DFT results

CNZr<sub>2</sub> (space group R-3m) / DFT-PBEsol / enthalpy of formation: -1.45 eV/atom
GePdPtSi (space group P2<sub>1</sub>/m) / DFT-PBE (remark: doubtful: it includes the strain energy of another functional's geometry) / enthalpy of formation: -0.52 eV/atom
MgCdHgZnS4 (space group P3) / PET-MAD-S 1.6 (machine-learned potential) / enthalpy of formation: -0.92 eV/atom
Mo<sub>4</sub>S<sub>5</sub>Se<sub>3</sub> (space group Pm) / DFT-r2SCAN (remark: doubtful: it includes the strain energy of another functional's geometry) / enthalpy of formation: -0.87 eV/atom
Ge<sub>4</sub>STe<sub>3</sub>, two-dimensional (2D) nanosheet / DFT-PBE / enthalpy of formation: -0.07 eV/atom
CPbSSi (space group R3m) / PBEsol+D3 / enthalpy of formation: 0.42 eV/atom
Ge<sub>5</sub>N<sub>8</sub>Si (space group R-3m) / TPSS (remark: doubtful: it includes the strain energy of another functional's geometry) / enthalpy of formation: -0.15 eV/atom
Al<sub>3</sub>Cu<sub>2</sub> (space group R-3m) / SevenNet-0 (machine-learned potential) / enthalpy of formation: -0.12 eV/atom
ThCr2Si2-type SrCo2P2 (space group I4/mmm) / WC (remark: doubtful: it includes the strain energy of another functional's geometry) / enthalpy of formation: -0.92 eV/atom
O<sub>4</sub>TaW (space group I4<sub>1</sub>md) / DFT-PBEsol / enthalpy of formation: -2.34 eV/atom
CoMnTi<sub>2</sub> (space group P4/mmm) / MACE-MPA-0 (machine-learned potential) / enthalpy of formation: -0.41 eV/atom
HfSe (space group P-6m2) / SevenNet-l3i5 (machine-learned potential) / enthalpy of formation: -1.16 eV/atom
HfS<sub>3</sub>SeSn (space group Cm) / DFT-PBE (remark: doubtful: it includes the strain energy of another functional's geometry) / enthalpy of formation: -0.86 eV/atom
Si<sub>4</sub>TaTiW<sub>2</sub> (space group Pmm2) / DFT-PBE / enthalpy of formation: -0.22 eV/atom
Ge<sub>6</sub>Mn<sub>6</sub>Y (space group P6/mmm) / MACE-MPA-0 (machine-learned potential) / enthalpy of formation: -0.35 eV/atom
HfS<sub>4</sub>Sn (space group C2/m), two-dimensional (2D) nanosheet, 1L nanosheet / PBE+D3(BJ) / enthalpy of formation: -0.97 eV/atom